First-principles data

| crystal | symmetry | system | method | remark | result |
|---|---|---|---|---|---|
| AgPtW | #129 | (001) biaxial strain, ε = -1.2% | EAM (force field) | - | energy relative to the unstrained cell 1.337 meV/atom; mean in-plane stress, positive in tension -1.174 GPa |
| InCsBr₂ | #166 | (0001) biaxial strain, ε = +2.25% | rev-vdW-DF2 | - | energy relative to the unstrained cell 1.596 meV/atom; mean in-plane stress, positive in tension 0.258 GPa |
| KHI2 | I4/mcm | +3% biaxial strain in the (001) plane | DFT-r2SCAN | - | energy relative to the unstrained cell 5.511 meV/atom; mean in-plane stress, positive in tension 0.802 GPa |
| InSc₂Y₃N₆ | #12 | +2.4% [010] uniaxial strain | DFT-r2SCAN | - | energy relative to the unstrained cell 6.108 meV/atom; uniaxial stress, positive in tension 5.896 GPa |
| SiP | #164 | (0001) biaxial strain, ε = +1% | rev-vdW-DF2 | - | energy relative to the unstrained cell 2.315 meV/atom; mean in-plane stress, positive in tension 1.802 GPa |
| GaCa₃O | #221 | (001) biaxial strain, ε = +0.8% | DFT-PBEsol | doubtful: the k-mesh, or the interpolation on it, may be too coarse | energy relative to the unstrained cell 0.799 meV/atom; mean in-plane stress, positive in tension 0.707 GPa |
| TiNBr | #166 | -1% [112̄0] uniaxial strain | optB88-vdW | - | energy relative to the unstrained cell 0.672 meV/atom; uniaxial stress, positive in tension -1.355 GPa |
| GaAl2As2Sb | I-4m2 | +1.5% uniaxial strain along [100] | DFT-r2SCAN | - | energy relative to the unstrained cell 1.762 meV/atom; uniaxial stress, positive in tension 1.525 GPa |